Computed values

Within r2SCAN, ScZr4Co2Ni3Sn5 [C2] is found to have a maximum on-site magnetic moment of 1.45 μ_B, a saturation magnetic polarisation Js of 0.00 T, a magnitude of the spin polarization at the Fermi level of 0.00 % and an energetic preference for ferromagnetism over the lowest-lying alternative ordering of -8 meV per magnetic atom. MgFeGe2O6 [C2/c] was studied in r2SCAN+U, where its net magnetic moment μ equals 0.0 μB per atom. The (100) facet of Na2ZnTiS4 [I-4] was studied in r2SCAN, where its surface formation energy equals 0.4 J/m^2. Al4PS2Br5 [Cmc2_1] was studied in HSE06, where its calculated band gap equals 4.4 eV.